Q: What does G0W0@r²SCAN (with r²SCAN's spin-orbit coupling added) give for ilmenite-type MgSnO₃?
A: The computed difference between the direct and fundamental band gaps (G0W0+SOC) is 0.21 eV.

Task: estimate the G0W0@r²SCAN (with r²SCAN's spin-orbit coupling added) result for Bi₃ScO₆ in R3̄.
Answer: computed difference between the direct and fundamental band gaps (G0W0+SOC) 0.13 eV

Task: estimate the G0W0@r²SCAN (with r²SCAN's spin-orbit coupling added) result for ScSbS₃ in Pnma.
Answer: computed difference between the direct and fundamental band gaps (G0W0+SOC) 0.10 eV

Q: What does G0W0@r²SCAN (with r²SCAN's spin-orbit coupling added) give for Ba₄Zr₃O₁₀ in I4/mmm?
A: The computed difference between the direct and fundamental band gaps (G0W0+SOC) is 0.21 eV.

Task: estimate the G0W0@r²SCAN (with r²SCAN's spin-orbit coupling added) result for tetragonal scheelite BiVO₄.
Answer: computed difference between the direct and fundamental band gaps (G0W0+SOC) 0.07 eV